First-principles data

| crystal | case | functional | remark | electron-impact total ionization cross section (TICS) at 8 eV [Å²] | electron-impact total ionization cross section (TICS) at 10 eV [Å²] | electron-impact total ionization cross section (TICS) at 12 eV [Å²] | electron-impact total ionization cross section (TICS) at 15 eV [Å²] | electron-impact total ionization cross section (TICS) at 20 eV [Å²] | electron-impact total ionization cross section (TICS) at 30 eV [Å²] |
|---|---|---|---|---|---|---|---|---|---|
| gaseous GaH(NEtMe) | name: (ethylmethylamido)hydridogallium | binary-encounter-Bethe (BEB) theory on Hartree-Fock orbitals with an ωB97M-V threshold | not checked against measurements | 0.0682 | 0.491 | 1.08 | 2.33 | 5.26 | 9.52 |
| gaseous SnH2(PMe3) | name: dihydrido(trimethylphosphine)tin | binary-encounter-Bethe (BEB) theory on Hartree-Fock orbitals with an ωB97M-V threshold | not checked against measurements | 0.317 | 1.32 | 2.76 | 4.82 | 8.69 | 13.9 |
| gaseous Si(OH)(OMe)2 | name: hydroxodimethoxosilicon | binary-encounter-Bethe (BEB) theory on Hartree-Fock orbitals with an ωB97M-V threshold | not checked against measurements | 0.0366 | 0.289 | 0.517 | 1.29 | 3.53 | 7.60 |
| gaseous HfCp2Br | name: bromobis(cyclopentadienyl)hafnium | binary-encounter-Bethe (BEB) theory on Hartree-Fock orbitals with an ωB97M-V threshold | not checked against measurements; Hartree-Fock's electronic state may differ from DFT's | 0.511 | 1.32 | 3.48 | 6.94 | 13.2 | 22.0 |
| gaseous AlMe2(PH3) | name: dimethyl(phosphine)aluminium | binary-encounter-Bethe (BEB) theory on Hartree-Fock orbitals with an ωB97M-V threshold | not checked against measurements | 0.886 | 1.55 | 2.39 | 3.94 | 7.46 | 11.8 |
| gaseous MoH(CO) | name: carbonylhydridomolybdenum | binary-encounter-Bethe (BEB) theory on Hartree-Fock orbitals with an ωB97M-V threshold | not checked against measurements; Hartree-Fock's electronic state may differ from DFT's | 0.0253 | 0.346 | 1.25 | 2.56 | 4.26 | 6.59 |
| gaseous WF(NH2) | name: amidofluorotungsten | binary-encounter-Bethe (BEB) theory on Hartree-Fock orbitals with an ωB97M-V threshold | not checked against measurements; Hartree-Fock's electronic state may differ from DFT's; a ground state's spin is unsure | 0.0374 | 0.441 | 1.04 | 2.08 | 3.67 | 6.03 |